{"compound": "Zn2SSe", "space_group": "P3m1", "system": "(11-20) surface, 5.8 Å film", "method": "HSE06@PBE", "electron affinity [eV]": 3.12}
{"compound": "Ruddlesden-Popper Sr2MnO4", "method": "r2SCAN meta-GGA", "remark": "not the ground state", "magnetization M [Bohr magnetons per atom]": 0.43}
{"compound": "tetragonal MgO", "space_group": "P42/mnm, #136", "system": "(100) surface plane, thickness t = 13.9 Å", "method": "HSE06@PBE", "electron affinity [eV]": 2.32, "measured": "MgO (Fm-3m): electron affinity 1 eV"}
{"compound": "cubic InGa3Sb4", "space_group": "P-43m, #215", "system": "substitutional Sn impurity at the Ga site, 1 out of 12", "method": "r2SCAN meta-GGA", "cell parameter a [angstrom]": 6.290, "average nearest-neighbor distance at the 4-coordinate dopant site [angstrom]": 2.866, "volume change per atom [%]": 2.366}
{"compound": "ω-Ti", "system": "(10-10) surface plane, thickness t = 6.6 Å", "method": "rev-vdW-DF2", "vacuum work function [eV]": 3.69, "measured": "Ti (P63/mmc): work function 4.3 eV"}
{"compound": "Bi3SbTe6", "system": "neutral Te-site vacancy (site 5 of 6) in a sheet, 20-atom supercell, referenced to the pure elements", "method": "PET-MAD-S 1.6+D3(BJ) (machine-learned potential)", "defect formation energy [eV]": 1.51}
{"compound": "hexagonal Sc2In", "space_group": "P63/mmc, #194", "system": "(10-10) surface plane, thickness t = 4.3 Å", "method": "MACE-MPA-0 (machine-learned potential)", "γ_surf [J/m^2]": 1.18}
{"compound": "rhombohedral Ge3Si3N8", "space_group": "R3, #146", "system": "substitutional O impurity at the N site (next to 3 Ge), 1 out of 16", "method": "DFT (PBE)", "remark": "doubtful", "net μ_spin per cell [Bohr magnetons]": 0.407, "largest single-site spin moment (m_max) [Bohr magnetons]": 0.029}
{"compound": "orthorhombic-I HfO2", "space_group": "Pbca, #61", "system": "(001) surface plane, thickness t = 15.1 Å", "method": "HSE06@PBE", "calculated bandgap [eV]": 5.08, "measured": "bulk HfO2 (phase not stated): band gap 5.5 eV (bulk)"}
{"compound": "trigonal Sn3PtSe8", "space_group": "P-3m1, #164", "system": "neutral Se-site vacancy (site 4 of 4), periodic cell with 36 atoms", "method": "HSEsol", "calculated max. energy gap near EF [eV]": 0.621, "calculated highest occupied to lowest unoccupied eigenvalue gap [eV]": 0.621}
{"compound": "rhombohedral BiSbTe3", "space_group": "R3m, #160", "system": "two-dimensional (2D) nanosheet, number of layers: 3", "method": "PBE+D3(BJ)", "remark": "doubtful", "ionization potential (IP) [eV]": 4.77}
{"compound": "Hg2SeTe", "space_group": "P3m1", "system": "(11-20) surface, 11.2 Å film", "method": "PBE+D3(BJ)", "electron affinity [eV]": 4.36}
{"compound": "SnSiO4", "system": "thin film exposing the (010) face, approximately 10 Å in thickness, {110}-oriented in the parent tetragonal frame, sulfur in place of the outermost oxygen", "method": "WC", "vacuum work function [eV]": 5.48}
{"compound": "monoclinic ZrSnS2Se2", "space_group": "Pm, #6", "system": "two-dimensional (2D) nanosheet, 1 monolayer", "method": "DFT-LDA", "remark": "doubtful", "vacuum work function [eV]": 6.13}
{"compound": "lautite (CuAsS)", "method": "WC", "N(E) within ~0.4 eV of EF [states/eV per atom]": 0.101}
{"compound": "zincblende SnGe", "system": "substitutional B impurity at the Sn site, 1 out of 16", "method": "SevenNet-l3i5 (machine-learned potential)", "substitutional energy [eV]": 0.83}